crystal, space group, system, functional, remark, result
YCo₂Zn, No. 51, -, PBEsol, -, magnetic moment 0.52 μB per atom
Pb₄CdS₂Se₃, No. 166, -, PBEsol, -, lowest optical phonon at the zone centre (negative if imaginary) 35.05 cm⁻¹
MnPd4Au, P-1, -, HSE06, -, density of states within about 0.4 eV of the Fermi level 0.419 states/eV per atom; largest spin moment on one atom 4.462 μB
KScNb2O6, I-42m, -, PBEsol, -, formation energy -2.63 eV per atom
Ti₆PdSe₂, No. 189, -, r2SCAN, -, volume 16.2 Å³ per atom
C₁₂H₁₄N₄O₆Zn, No. 2, at a pressure of 0.5 GPa, rVV10, -, lowest optical phonon at the zone centre (negative if imaginary) 36.88 cm⁻¹
HfFeNi₆, No. 123, uniaxial strain ε = -1% along [001], OFR2, -, magnetic moment 0.60 μB per atom
ordered Hg₀.₃₇₅Mg₀.₆₂₅S₀.₈₇₅Se₀.₁₂₅, No. 156, -, PET-MAD-S 1.6 (machine-learned potential), without LO-TO splitting, highest zone-center phonon 382 cm⁻¹
Ti2PtNiSi2, R3m, -, PBEsol, doubtful, mean electronic relative permittivity 20.13; long-wavelength refractive index (mean over directions) 4.487
LaYO₃, No. 148, at a pressure of 6 GPa, SCAN+rVV10, -, calculated smallest direct gap 4.877 eV
In₃AlNAs₃, No. 156, -, r2SCAN, -, volume 23.6 Å³ per atom
alpha-BeI₂, No. 72, -, rev-vdW-DF2, -, electron effective mass 0.92 electron masses
ZrTi₅AlSb₂, No. 38, -, r2SCAN-L, -, density of states within about 0.2 eV of the Fermi level 0.474 states/eV per atom
BaPbTi₂O₆, No. 38, -, r2SCAN, -, volume 12.8 Å³ per atom
MnCo₃Fe₂Ni₂, No. 115, same cell size and shape as MnCo₃Pt₂Ni₂, HSE12s, -, density of states within about 0.2 eV of the Fermi level 0.393 states/eV per atom; spin polarisation near the Fermi level -36.59 %; largest spin moment on one atom 4.118 μB
AgYS2, R3m, -, HSEsol, -, calculated smallest direct gap 3.197 eV; hole mass (harmonic mean over directions) 0.543 m_e; median energy of the optical transitions 6.394 eV